DFT results

Ba4BiTeSBr in No. 119 / MACE-MPA-0 (machine-learned potential) / lowest optical phonon at the zone centre (negative if imaginary) 33.86 cm⁻¹
InAl2NP2 in No. 44 / MVS / mean electron mass 0.23 electron masses